## orthorhombic PdS2 (space group No. 61)
rVV10 results
near-Fermi-level density of states (DOS, window half-width ≈ 0.4 eV): 0.167 states/eV per atom